{"compound": "a free-standing (100) film of 6 cation layers cut from cubic (fluorite, Fm-3m) CeO2", "system": "with 1 HCl taken up on each face per 29 Å² cell", "method": "r2SCAN on r2SCAN+rVV10 geometries", "remark": "not checked against measurements", "surface energy (mean of both faces, relative to the crystal and free HCl at 0 K) [J/m²]": 0.58, "energy relative to the bulk cubic (fluorite, Fm-3m) phase and free HCl at 0 K [meV per cation]": 178.1, "energy change from the bare film (per HCl taken up, negative if favorable) [eV]": -2.007}
{"compound": "Co (557) surface", "space_group": "Fm-3m, No. 225", "system": "non-reconstructed, misoriented from the (111) plane", "method": "LDA on rescaled PBEsol geometries", "remark": "not checked against measurements", "surface energy [J/m²]": 2.96, "measured": "Co (Fm-3m): mean surface energy = 2.282 J/m² (high temperature, near melting point)"}
{"compound": "a free-standing (100) film of 6 cation layers cut from α-PbO2-type (Pbcn) GeO2", "system": "indexed on a 4.3 × 5.3 × 4.8 Å cell, with 1 HF taken up on each face per 25 Å² cell", "method": "LDA on r2SCAN+rVV10 geometries", "remark": "not checked against measurements", "surface energy (mean of both faces, relative to the crystal and free HF at 0 K) [J/m²]": 0.37, "energy relative to the bulk rutile (P42/mnm) phase and free HF at 0 K [meV per cation]": 189.6, "energy of the crystal that it was cut from relative to the bulk rutile (P42/mnm) phase [meV per cation]": 91.3, "energy change from the bare film (per HF taken up, negative if favorable) [eV]": -2.450}
{"compound": "TiN", "space_group": "Fm-3m", "system": "(7 11 9) surface, unreconstructed, vicinal to Ti-ended (111), lowest-energy edge termination in PBEsol at midway chemical potentials, whose least coordinated atom is Ti with 3 neighbours, with 1 more N atom per period than the crystal and its terraces would have", "method": "RPBE on rescaled PBEsol geometries", "remark": "not checked against measurements", "surface energy (chemical potentials midway between the pure elements' limits) [J/m²]": 2.87}
{"compound": "polar o-phase (Pca21) Hf0.5Zr0.5O2 (010) film with 4 layers of metal ions and vacuum on both sides", "system": "polar axis: c, ordering: alternate Hf and Zr planes, adsorbate loading per face: 2 H2O per 27 Å²", "method": "LDA on r2SCAN+rVV10 geometries", "remark": "the same calculation in r2SCAN+rVV10 missed its lab check", "surface energy (mean of both faces, relative to the crystal and free H2O at 0 K) [J/m²]": -0.48}
{"compound": "polar o-phase (Pca21) HfO2 (100) film with 6 layers of metal ions and vacuum on both sides", "system": "c as polar axis, both surfaces N-substituted, each with 1 × 2 N replacing 1 × 3 O per 25 Å²", "method": "one-shot HSE06 on r2SCAN+rVV10 orbitals and geometries", "remark": "not checked against measurements", "surface energy (mean of both faces, relative to the crystal and free NH3 and H2O at 0 K) [J/m²]": 4.63, "energy relative to the bulk monoclinic (P21/c) phase and free NH3 and H2O at 0 K [meV per cation]": 1288.8}
{"compound": "a free-standing (100) film of 8 cation layers cut from rock salt (Fm-3m) MgO", "system": "2×2 cell, with 4 HF taken up on each face per 35 Å² cell", "method": "r2SCAN on r2SCAN+rVV10 geometries", "remark": "not checked against measurements", "surface energy (mean of both faces, relative to the crystal and free HF at 0 K) [J/m²]": -1.99, "energy relative to the bulk rock salt (Fm-3m) phase and free HF at 0 K [meV per cation]": -272.0, "energy change from the bare film (per HF taken up, negative if favorable) [eV]": -1.688}
{"compound": "freestanding (100)-oriented film of rocksalt AlN (Fm-3m, 8 cation layers thick)", "system": "double-sided adsorption, 3 H2O per side per (2×2) cell of 32 Å²", "method": "r2SCAN+rVV10", "remark": "this method missed its lab check; it may have no barrier to the lower form; only metastable", "surface energy (mean of both faces, relative to the crystal and free H2O at 0 K) [J/m²]": -1.19, "energy change from the bare film (per H2O taken up, negative if favorable) [eV]": -2.030}
{"compound": "6-cation-layer (01-11) free-standing slab of La2O3 in the hexagonal P-3m1 phase", "system": "p(2×1), on each face 1 O each exchanged for 2 Cl per 55 Å² cell, hkl on a = 3.9, b = 3.9, c = 6.1 Å", "method": "r2SCAN+rVV10", "remark": "not checked against measurements", "surface energy (mean of both faces, relative to the crystal and free HCl and H2O at 0 K) [J/m²]": -0.04, "energy relative to the bulk hexagonal (P-3m1) phase and free HCl and H2O at 0 K [meV per cation]": -11.5, "energy change from the bare film (per O replaced by 2 Cl, taking up HCl and giving off H2O, negative if favorable) [eV]": -3.322, "magnitude of the difference between its faces' vacuum levels [eV]": 0.00, "change in ionisation energy from the bare film (from the bulk band edge, mean of both faces) [eV]": 2.14}
{"compound": "W (533) surface", "space_group": "Im-3m, No. 229", "system": "non-reconstructed, misoriented from the (211) plane", "method": "RPBE on rescaled PBEsol geometries", "remark": "not checked against measurements", "surface energy [J/m²]": 3.37, "measured": "W (Im-3m): mean surface energy = 2.9 J/m² (crystal-vapor)"}
{"compound": "a free-standing (010) film of 7 cation layers cut from θ (C2/m) Al2O3", "system": "indexed on a 11.8 × 2.9 × 5.6 Å cell, bare", "method": "r2SCAN on r2SCAN+rVV10 geometries", "remark": "not checked against measurements", "surface energy (mean of both faces) [J/m²]": 1.92, "energy relative to the bulk α (corundum, R-3c) phase [meV per cation]": 603.7}
{"compound": "free-standing SnO2(110) thin film (rutile, P42/mnm, 4 cation layers)", "system": "2×1 supercell of 43 Å², on each face 1 O sites each replaced by 2 F", "method": "one-shot HSE06 on r2SCAN+rVV10 orbitals and geometries", "remark": "not checked against measurements", "surface energy (mean of both faces, relative to the crystal and free HF and H2O at 0 K) [J/m²]": 0.48, "energy relative to the bulk rutile (P42/mnm) phase and free HF and H2O at 0 K [meV per cation]": 161.2, "energy change from the bare film (per O replaced by 2 F, taking up HF and giving off H2O, negative if favorable) [eV]": -1.971, "change in ionisation energy from the bare film (from the bulk band edge, mean of both faces) [eV]": 0.80}